First-principles data

crystal & space group & case & functional & remark & result \\
\hline
Mg-Si co-doped wurtzite AlN with 16.7% Mg and 16.7% Si on the cation sites & - & fully relaxed, one Al$_{32}$Mg$_8$Si$_8$N$_{48}$ SQS, uniform switching through the layered hexagonal (P6_3/mmc) structure & r²SCAN+rVV10 & this method missed its lab check; real films switch at far lower fields & intrinsic E$_c$ from the steepest slope of the path (forward) 33.2 MV/cm; ideal coercive field from the steepest point of the switching energy profile, backward 33.1 MV/cm \\
V_OH defect (one H inside an O vacancy) in a-In-Ga-Zn-O with In:Ga:Zn = 5:1:3 & - & site average & HSE06 (relaxed in HSE06) & a learned potential made the glass; not checked against measurements; the RPA puts such levels lower in energy; leaves out sites that trap nothing, so probably too deep for the whole film; some of its traps are shallow in r2SCAN, and may ionise in a larger cell & (+/−) level's depth below the conduction band minimum -0.93 eV; +1/-1 defect level depth below the conduction band edge (positive = below E$_C$), after any hop to a lower-energy site in each charge state -1.20 eV \\
wurtzite AlN & P63mc & Ge on Al's site, charge -1, no free-carrier scattering, 1e20 defects/cm³, averaged over directions & r²SCAN + T-matrix and Boltzmann transport & this method missed its lab check on dopants that give free carriers; the defect's scattering is probably a little low & phononic thermal conductivity k$_{ph}$ at 200 K 139 W m-1 K-1; phononic thermal conductivity k$_{ph}$ at 400 K 87.3 W m-1 K-1; phononic thermal conductivity k$_{ph}$ at 600 K 66.1 W m-1 K-1 \\
Al$_9$FeMg$_3$Si$_5$ & P$\bar{6}$2m & geometry optimized at the r²SCAN level & LAK + Boltzmann transport with a constant mean free path & the same calculation in r2SCAN missed its lab check & ordinary low-field Hall coefficient R$_H$ for B ∥ a at 295 K (negative for electrons) 4.02 ×10⁻¹⁰ m³/C; low-field ordinary Hall coeff. (295 K, B ∥ c, n-type negative) -6.24 ×10⁻¹⁰ m³/C; direction-averaged initial slope dρ_H/dB of the ordinary Hall resistivity at 295 K (negative if electron-like) 0.601 ×10⁻¹⁰ m³/C \\
Rh(111)/Ir(111) interface between fcc Rh and fcc Ir & - & the lowest in energy of 3 small samples, listed from the bottom up, strained by up to 0.6%, close-packed rows parallel, with about 50% of the atoms exchanged at random between the two interfacial planes & PBEsol & the same calculation in r2SCAN missed its lab check; the mixing is imposed, and needn't be stable & W$_{adh}$ for Rh (bottom)/Ir (top), incl. unmixing energy 5.30 J/m² \\
AlMe3 adsorbed on hydroxylated rutile SnO2(110), with 4.7 terminal OH and 4.7 bridging OH per nm² & - & coverage 0.78 per nm², intact & rev-vdW-DF2//r²SCAN+rVV10 & not checked against measurements; depends on the slab's thickness; counts from the monomer, though the vapour can be largely dimers; at best metastable, as a reacted form is lower in r2SCAN+rVV10 & electronic adsorption energy ΔE$_{ads}$, exothermic negative -1.05 eV \\
F + Cd system (two neutral atoms in free space) & - & energy: CM frame, scattering: classical, potential: repulsive part, state: lowest found & scalar-relativistic ωB97M-V & not checked against measurements & σ$_m$ at 100 eV 3.12 Å²; σ$_m$ at 300 eV 1.83 Å²; σ$_m$ at 1000 eV 0.917 Å²; σ$_m$ at 3000 eV 0.426 Å² \\
NO$_2$ on hydroxylated α-Al$_2$O$_3$(0001) with 15.3 bridging OH per nm² & - & molecular adsorption, coverage 0.73 nm⁻² & rev-vdW-DF2//r²SCAN+rVV10 & not checked against measurements & electronic adsorption energy ΔE$_{ads}$, exothermic negative -0.34 eV \\
the gas-phase reaction Ru(C2H5)Cp(CO)2 → Ru(C2H5)Cp(CO) + CO & - & - & a collision-limit estimate on CCSD(T)//PBE0-D3(BJ) with Lindemann falloff & not checked against measurements; the bound may be far too high & log10 of an upper bound on the rate constant in s⁻¹ at 300 °C, in 100 Pa of N$_2$ 5.0 \\
the gas-phase reaction Ag(hfac) + H2O → Ag(OH) + Hhfac & - & hfac: hexafluoroacetylacetonato & ωB97M(2)//PBE0-D3(BJ) & not checked against measurements & ΔH_298K for the reaction 126.9 kJ/mol \\
gaseous NbI3 & - & partial pressure 10 Pa in 100 Pa of N$_2$ & unimolecular rate theory on CCSD(T)//PBE0-D3(BJ) & the same calculation in ωB97M-V missed its lab check on main-group rates & log10(k$_{max}$ / s⁻¹) for total one-step unimolecular decomposition at 100 °C, with k$_{max}$ an upper bound -25.5; log10(k$_{max}$ / s⁻¹) for total one-step unimolecular decomposition at 200 °C, with k$_{max}$ an upper bound -17.5; log10(k$_{max}$ / s⁻¹) for total one-step unimolecular decomposition at 300 °C, with k$_{max}$ an upper bound -12.5; log10(k$_{max}$ / s⁻¹) for total one-step unimolecular decomposition at 400 °C, with k$_{max}$ an upper bound -9.0; temperature where the upper bound to the summed rate of one-step unimolecular decomposition pathways equals 0.01 s⁻¹ 780 °C \\
Cu & Fm-3m & N-N pair (interstitial N), 108-site supercell & RPBE on rescaled r²SCAN geometries & not checked against measurements & binding energy (most stable structure identified, positive for attraction and negative for repulsion) 0.139 eV \\
4H-silicon carbide & - & C vacancy defect (VC), at the k site of C, total magnetic moment 0 μ_B for q = +2 and 1 μ_B for q = +1 & r2SCAN & from an extrapolated curve; such barriers missed their lab check, and real ones can be far lower & classical barrier for electron capture at charge state +2 (configuration-coordinate diagram) 0.51 eV \\
the transition state of the gas-phase reaction Hf(CH3)2Cp2 + cyclo[OSiH2OSiH2OSiH2OSiH2] → Hf(OSiH2OSiH2OSiH2OSiH2CH3)(CH3)Cp2 & - & singlet path; second reactant: a molecular model of a siloxane ring of four Si; surface modeled: silica & ωB97X-D3(BJ) & - & magnitude of the imaginary vibrational frequency 126 cm-1; total Hirshfeld charge of the reactant 1 fragment 0.14 e \\
fcc cobalt & - & substitutional Si (SiCo) & PBEsol & - & on-site magnetic moment of the solute -0.1 μ_B; change in total magnetic moment due to the defect -3.6 μ_B \\
pseudomorphic Mg on Ta(100) & - & - & RPBE & the same calculation in r2SCAN+rVV10 missed its lab check on wetting & energy cost per film atom of growing monolayer 1 from strain-free bulk metal (negative when wetting is favoured) -0.65 eV; energy per atom to add ML 2, referenced to strain-free bulk metal 0.01 eV; energy per atom to add ML 3, referenced to strain-free bulk metal 0.01 eV; surface energy change Δγ at 1 ML, with the film metal referenced to its bulk -0.94 J/m²; binding energy per atom of the first monolayer relative to free atoms (positive = bound) 1.99 eV; energy per film atom to move the first monolayer from on top of the substrate to just below its top layer 2.43 eV \\
gas-phase ion-pair dissociation e⁻ + SiHF$_2$I → SiF$_2$I⁺ + H⁻ + e⁻ & - & - & B2GP-PLYP-D3(BJ)//ωB97X-D3(BJ) & not checked against measurements & 0 K thermochemical threshold energy 11.45 eV \\
gas-phase ion-pair formation e⁻ + Hf(NMe2)3(OH) → Hf(NMe2)2(OH)⁺ + NMe2⁻ + e⁻ & - & - & PBE0-D3(BJ)//ωB97X-D3(BJ) & not checked against measurements & 0 K thermochemical threshold energy 9.09 eV \\
uncovered (110) face of tungsten & - & surface W atom (bonded to H and 10 W, and to 2 C of the adsorbate; 0.1 Å above the adsorbate-free surface's top heavy atom; one of 2 alike) beside reacted AlEt3 (split into C2H5Al (on W) and 2 × C2H5 (on W)), adsorbate coverage of 0.88 per nm² & r²SCAN ΔSCF on r²SCAN+rVV10 geometries & its lab check passed, but had no case like this; other products may be lower & tungsten 4f7/2 electron binding energy below the Fermi level after calibration against a single experimental peak 31.41 eV; W 4f7/2 CLS relative to the substrate component 0.02 eV; initial-state W 4f7/2 chemical shift referenced to the substrate signal 0.18 eV; final-state contribution to the W 4f7/2 core-level shift relative to the substrate peak -0.16 eV \\
amorphous HfO$_2$ with 6.7×10¹⁴ OH/cm² & - & reaction O-[C8H11O2Si]* + Hf(NMe2)4 → O-Hf(NMe2)3* + [C8H11O2Si]NMe2* (Hf(NMe2)4 = tetrakis(dimethylamido)hafnium) at a full inhibitor layer of trimethoxy(phenyl)silane (bound by SiPh(OMe)3 + H* → SiC8H11O2* + CH4O; 2.5 per nm²), lateral cell area 1.19 nm², under 10 Pa of gas & transition-state theory on optB88-vdW//r²SCAN+rVV10 & not checked against measurements; from a constrained structure, not a true saddle; one patch of a glass that a learned potential made; with estimated vibrations & log10 k$_{fwd}$ (k$_{fwd}$ in s⁻¹, adsorbed reactant) at 250 °C -37.3 \\
the reaction Mo(PhMe)2(g) + 14 H2O2(g) → Mo(s) + 14 CO2(g) + 22 H2(g) & - & - & RPBE//rev-vdW-DF2 & this method missed its lab check, putting depositions too far uphill & reaction energy (electronic) -37.83 eV; reaction free energy at 200 °C with each gas at 1 bar -53.78 eV; reaction free energy at 300 °C with each gas at 1 bar -56.24 eV; reaction free energy at 400 °C with each gas at 1 bar -58.74 eV \\
ionizing collision of an electron with a free SbHF molecule producing SbF + H⁺ + 2e & - & - & PBE0-D3(BJ)//ωB97X-D3(BJ) & not checked against measurements & 0 K thermochemical threshold energy 16.13 eV \\
Ni$_2$LuGe$_2$ & I4/mmm & geometry optimized at the r²SCAN level & LAK & - & areal ballistic conductance for transport normal to the (001) plane 0.772 ×10¹⁵ S/m²; areal ballistic conductance for transport normal to the (100) plane 0.645 ×10¹⁵ S/m²; areal ballistic conductance for transport normal to the (110) plane 0.622 ×10¹⁵ S/m²; areal ballistic conductance for transport normal to the (101) plane 0.687 ×10¹⁵ S/m²; areal ballistic conductance for transport normal to the (111) plane 0.646 ×10¹⁵ S/m² \\
the gas-phase reaction Hf(NMe2)3(OCH2CF3) → Hf(NMe2)3 + OCH2CF3 & - & - & PBE0-D3(BJ) & - & Hf-O bond length to the leaving ligand in the reactant 1.960 Å; total bond order to the leaving ligand (Wiberg-Mayer analysis) 0.85; reciprocal of the compliance constant of the bond that breaks 305 N/m; Σq_Bader over the atoms of the leaving ligand, reactant state -0.73 e; vertical bond dissociation energy, electronic energy only 530 kJ/mol \\
formation of Ge(OH)$_3$(OC(O)(CH$_3$)) and Ge(OH)$_4$ from Ge(OH)$_3$(OGe(OH)$_3$) and CH$_3$COOH in water & - & 1 M in pure H2O, no dissociation, no explicit solvent waters & DLPNO-CCSD(T)/CBS//B3LYP-D4 plus ωB97M-V/SMD solvation & checked against only a few measurements & Gibbs free energy change for the reaction at 25 °C 6.4 kJ/mol \\
adsorbed AlCl3 on Rh(211) & - & - & rev-vdW-DF2 & this method missed its lab check on binding energies; some starts fell apart, so it may be short-lived & adsorption Gibbs free energy ΔG$_{ads}$(T, p) at T = 200 °C and p = 10 Pa, harmonic approximation -1.77 eV; adsorption Gibbs free energy ΔG$_{ads}$(T, p) at T = 300 °C and p = 10 Pa, harmonic approximation -1.52 eV; adsorption Gibbs free energy ΔG$_{ads}$(T, p) at T = 400 °C and p = 10 Pa, harmonic approximation -1.28 eV \\
gas-phase ligand exchange GeCl4 + Al(N(CH3)2)3 → GeCl3N(CH3)2 + Al(N(CH3)2)2Cl & - & - & ωB97X-D3(BJ) & - & entropy change of the reaction at 298 K and 1 bar 32.5 J/(mol K); ΔZPE_rxn 1.9 kJ/mol \\
aluminum (Al) & Fm$\bar{3}$m & Mn on one Al site paired with F displaced from the center of a second, vacant Al site, 3.32 Å pair in a 108-site cell, parent sites 2.82 Å apart, 1 host atom common to both first shells, F–Al coordination number 3 & PBEsol on rescaled r²SCAN geometries & the same calculation in r2SCAN missed its lab check on indium's pairs in Cu and Ag; takes r2SCAN's k-mesh correction, which is too large for this functional; may include binding to the vacancy beside F; may not be converged with the k-mesh & E$_b$ (positive if bound) -0.139 eV \\
Cr_Mo+V_Se defect complex in free-standing 2H-MoSe$_2$ single layer & - & - & dielectric-dependent range-separated hybrid r²SCAN & the defect holds the carrier little better than the perfect sheet does; such values missed their lab check & (−/2−) level relative to the valence band maximum 2.52 eV; (−/2−) level's depth below the conduction band minimum -0.09 eV; vacuum-aligned ε(-1/-2) -3.46 eV \\
CH$_3$CH$_2$OH* → CH$_3$CH$_2$O* + H* on Ni(111) & - & - & rev-vdW-DF2 & not checked against measurements & reaction energy for separately adsorbed reactants and products -0.64 eV \\
β-Si3N4(0001) with 6.0 NH2 and 6.0 NH per nm² & - & C atom (bonded to 3 H and Al; one of 2 alike) of intact adsorbed AlMe2Cl, coverage 0.67 per nm² & PBEsol ΔSCF on r²SCAN+rVV10 geometries & its lab check passed, but had no case like this & C 1s binding energy (referenced to the vacuum level of the adsorbate-free surface, calibrated to one measured line) 287.26 eV \\
PtYGe & Pnma & relaxed using the r2SCAN functional, b the shortest axis and c the longest & r²SCAN with spin–orbit coupling & - & ρ₀λ product along a (constant mean free path approximation) 24.0 ×10⁻¹⁶ Ω m²; product of bulk resistivity and electron mean free path for current along b, with constant mean free path 12.0 ×10⁻¹⁶ Ω m²; ρ₀λ product along c (constant mean free path approximation) 27.2 ×10⁻¹⁶ Ω m²; ρλ product (constant mean free path, from the direction-averaged conductivity) 18.6 ×10⁻¹⁶ Ω m² \\